clean (0001) facet of Ru, reaction C6H18NSi2* + H2O → SiMe3(NHSiMe3) + OH* at a full inhibitor layer of hexamethyldisilazane (bound by SiMe3(NHSiMe3) → Si2C6H18N* + ½ H2; 1.9 per nm²), in-plane cell area 1.57 nm²
functional: r2SCAN+rVV10
remark: this method missed its lab check on layers' densities and losses
activation energy from the adsorbed state: 0.81 eV
TS energy relative to separated reactants: 0.25 eV
max ΔE‡ from a minimum on the path: 1.22 eV
energy of the adsorbed products relative to the separated reactants: -0.23 eV
reaction energy to the fully separated products, referenced to the separated reactants: 0.75 eV
energy cost of desorbing the volatile by-product: 0.98 eV

Si<sub>0.5</sub>Ge<sub>0.5</sub>(100)-2×1 capped with one H per dimer atom, etch step H2O2(g) → H2O (near the surface, with no covalent bond to it) + O (on its neighbour Si and the site's own Ge), with the surface's Si-Ge (the named bond) parted (the first reaction of H2O2 near the Ge-Si dimer bond of (*Ge)2(*SiH)GeH), 1.22 nm² slab cell
functional: r2SCAN+rVV10
remark: this method missed its lab check on barriers; another bond may react more easily; one random arrangement of the alloy
activation barrier relative to the adsorbed state: 0.72 eV
TS energy relative to separated reactants: 0.46 eV
reverse barrier: 5.24 eV
overall activation barrier (maximum energy increase from any state to a subsequent one): 0.72 eV

Si(100)-(2×1), with one H on each dimer atom, reaction Si-H* + BuPO3H2 → Si-O2P(OH)Bu* + H2 (BuPO3H2 = butylphosphonic acid), 1.18 nm² cell
functional: HSE06-D3(BJ)//r2SCAN+rVV10
remark: r2SCAN+rVV10 missed its lab check on barriers
activation energy from the adsorbed state: 0.91 eV
TS energy relative to separated reactants: 0.11 eV

Al<sub>2</sub>O<sub>3</sub>(0001) (α phase, bare surface), etch step CHF3(g) → CF2 (near the surface, with no covalent bond to it) + F (on 1 Al) + H (on 1 O) (CHF3 breaking its C-F bond), 1.37 nm² slab cell
functional: RPBE//r2SCAN+rVV10
remark: not checked against measurements
activation barrier relative to the adsorbed state: 0.54 eV
TS energy relative to separated reactants: 0.36 eV
reverse barrier: 0.10 eV

amorphous SiO2 with 4.1 OH per nm², reaction CH3O3S* + H2O → MeSO3H + OH* at a full inhibitor layer of methanesulfonic acid (bound by MeSO3H + OH* → CH3SO3* + H2O; 3.4 per nm²), 1.45 nm² cell
functional: rev-vdW-DF2//r2SCAN+rVV10
remark: r2SCAN+rVV10 missed its lab check on layers' densities and losses; one patch of a glass that a learned potential made; the slab has a lower form
activation energy from the adsorbed state: 0.97 eV
TS energy relative to separated reactants: 0.43 eV
energy of the adsorbed products relative to the separated reactants: -0.15 eV
reaction energy to the fully separated products, referenced to the separated reactants: 0.43 eV
reaction energy including product desorption, relative to the separated reactants, with the surface annealed: 0.18 eV
energy cost of desorbing the volatile by-product: 0.58 eV

bare TiN(100) surface, reaction PhNMe2 → C8H10N* + H* (by C-H scission, on the surface's metal atoms; PhNMe2 = N,N-dimethylaniline), in-plane cell area 1.16 nm²
functional: r2SCAN+rVV10
remark: this method missed its lab check on barriers
activation energy from the adsorbed state: 1.63 eV
TS energy relative to separated reactants: 0.19 eV

amorphous WO3 with 4.1 OH per nm² (a model of tungsten's native oxide), reaction [C2H3O2]* + HfCl4 → Cl* + [C2H3O2]HfCl3 at a full inhibitor layer of acetic acid (bound by AcOH + OH* → C2H3O2* + H2O; 3.4 per nm²), less one molecule per cell,, 1.46 nm² cell
functional: optB88-vdW//r2SCAN+rVV10
remark: not checked against measurements; a structure isn't fully relaxed; from a constrained structure, not a true saddle; one patch of a glass that a learned potential made
activation energy from the adsorbed state: 1.22 eV

non-crystalline HfO<sub>2</sub> with 6.7 surface OH groups per square nanometer, reaction OH* + PhPO3H2 → C6H6O3P* + H2O (with further changes of bonds; PhPO3H2 = phenylphosphonic acid), in-plane cell area 1.19 nm²
functional: HSE06-D3(BJ)//r2SCAN+rVV10
remark: r2SCAN+rVV10 missed its lab check on barriers; one patch of a glass that a learned potential made
activation energy from the adsorbed state: 0.10 eV
TS energy relative to separated reactants: -2.15 eV